rev-vdW-DF2 gives a two-dimensional crystal of GaS (-1.5% in-plane biaxial strain) a VBM depth below vacuum of 6.3 eV.